At the DFT-r2SCAN level, hexagonal Sr2IrIn3 in P63/mmc, #194 shows an interband ε2 (3 eV) of 12 and an interband ε2 (5 eV) of 7.1.